Within r²SCAN+rVV10, Bi2RuO7 (bismuth ruthenium oxide) (space group P1) is found to have a heat of formation of -1.1 eV/atom.

Sr3Fe3N5 (strontium iron nitride) (space group P-1) was studied in DFT-r2SCAN, where its heat of formation equals -0.7 eV/atom.

PdCd intermetallic (space group P4/mmm) was studied in r²SCAN+rVV10, where its heat of formation equals -0.5 eV/atom.

Within r²SCAN+rVV10, Sn2Sb2O5 (space group Cmce) is found to have a heat of formation of -1.4 eV/atom.

Within r²SCAN+rVV10, MgHg3O4 (magnesium mercury oxide) (space group C2/m) is found to have a heat of formation of -1.0 eV/atom.

Within DFT-r2SCAN, CrHfN (chromium hafnium nitride) (space group P4/nmm) is found to have a heat of formation of -1.2 eV/atom.

In the lab, CaB2O4 (Pbcn) shows a formation enthalpy of -2031 kJ/mol, or -3.0071 eV/atom (298 K). CaB2O4 (space group P21) was studied in DFT-r2SCAN, where its heat of formation equals -2.9 eV/atom.

MgCoFe2Mo2O8 (space group C2/m) was studied in r²SCAN+U, where its heat of formation equals -1.9 eV/atom.

ZnBeTe2 (zinc beryllium telluride) (space group Cmmm) was studied in r²SCAN+rVV10, where its heat of formation equals -0.4 eV/atom.

Mg2HgO3 (space group C2/m) was studied in r²SCAN+rVV10, where its heat of formation equals -2.1 eV/atom.

CuBi3 intermetallic (space group P21/c) was studied in r²SCAN+rVV10, where its heat of formation equals 0.0 eV/atom.

When TiNi (CsCl type, Pm-3m) is measured, the formation enthalpy is -15.9 kcal/mol (298 K). TiNi (space group P2/m) (no spin) was studied in DFT-r2SCAN, where its heat of formation equals -0.4 eV/atom.

Within r²SCAN+rVV10, LaNbS4 (space group P2/c) is found to have a heat of formation of -1.6 eV/atom.

Lu2AlWN5 (lutetium aluminum tungsten nitride) (space group P4/nmm) (NSP calculation) was studied in DFT-r2SCAN, where its heat of formation equals -1.3 eV/atom.

Measurements on AlPO4 (phase not stated) find a formation enthalpy of -1733.8 kJ/mol (single crystal, 298 K). Within DFT-r2SCAN, aluminum phosphate (space group P1) is found to have a heat of formation of -2.5 eV/atom.

HfMo2O5 (hafnium molybdenum oxide) (space group C2/c) was studied in DFT-r2SCAN, where its heat of formation equals -2.5 eV/atom.